crystal  symmetry  case  method  remark  result
Zn(NH₃)CO₃  Pna2₁  substitutional Li on the Zn site (Li_Zn)  r2SCAN+rVV10 with HSE06 band edges  further charges may be stable  acceptor level (0/-) above E_v 2.16 eV; acceptor level (0/-) below E_c 3.64 eV
Cs1 Na1 Te1  P4/nmm  Te self-interstitial (Teᵢ)  hybrid DFT (HSE06)  further charges may be stable  transition level (0/2-) above E_v 2.35 eV; transition level (0/2-) below E_c 0.54 eV
Na₂MgSi₅O₁₂ clinopyroxene  -  H in an interstitial position (Hᵢ)  r2SCAN with HSE06 band edges  -  transition level (+/-) above E_v 4.74 eV; transition level (+/-) below E_c 2.27 eV
Mg2TeSe  Cm  N on Te's site, site 2a at 0.67 0 0.53  r2SCAN+rVV10 with HSE06 band edges  further charges may be stable  acceptor level (0/-) above E_v 0.59 eV; acceptor level (0/-) below E_c 2.42 eV
Sc4SeS5  C2/m  N on Se's site  r2SCAN with HSE06 band edges  further charges may be stable  acceptor level (0/-) above E_v 0.11 eV; acceptor level (0/-) below E_c 0.88 eV
Ag2 Hg1 S2 Sn1 Te2  C2  H in an interstitial position (Hᵢ)  hybrid DFT (HSE06)  -  donor level (+/0) above E_v 0.65 eV; donor level (+/0) below E_c 0.00 eV
Al3 C3 Sc1  P6₃/mmc  substitutional Mg on the Al site (Mg_Al), site 4f at 1/3 2/3 0.63  r2SCAN with HSE06 band edges  -  acceptor level (0/-) above E_v 0.00 eV; acceptor level (0/-) below E_c 0.74 eV
Ba3Al3As5  R-3c  Tm on Ba's site, site 6a at 0 0 0.25  r2SCAN+rVV10 with HSE06 band edges  4f levels left out  donor level (+/0) above E_v 1.70 eV; donor level (+/0) below E_c 0.24 eV